We ran r²SCAN on an O atom (bonded to 3 In and 1 Zn; 3.35 Å from the defect) at an O vacancy holding one H (charge +1; as H on metal; the missing O was bonded to 1 Ga and 2 Zn; nearest metals Ga at 1.7 Å, Zn at 2.0 Å, Ga at 3.0 Å, Zn at 3.1 Å and Ga at 3.7 Å) in InGaZnO4 (amorphous, low density, 5.53 g/cm³) (remark: not checked against measurements; a learned potential made the glass; without the cell's charged background, about 0.2 eV higher per unit of positive charge; with the core hole its sign may differ) and found that its O 1s binding energy shift without final-state effects, relative to the O average in the defect-free film is -0.01 eV and its O 1s binding energy shift in the initial-state approximation, relative to the same atom without the defect is 0.07 eV.